monoclinic MgSn2 (C2/m) was studied in r2SCAN, where its mean distance from the Mg site to its 12 nearest neighbours equals 3.242 Å.